With r2SCAN on HSE06 geometries, we obtain for the ($\mathrm{Mn_{Ga}}$ + $\mathrm{Li_{Ga}}$) complex in gallium nitride GaN (charge -2, spin 2, about Cs symmetry, nucleus: Ga with 4 N at 1.89 to 1.97 Å, 3.13 Å from the atom with the most spin, mean of 2 alike) (remark: the isotropic part lacks core polarization; in a test radical the isotropic part was over 25% off the all-electron value) an isotropic ⁶⁹Ga hyperfine coupling a of 13.1 MHz and an axial ⁶⁹Ga hyperfine coupling b (A∥ = a + 2b) of 0.76 MHz.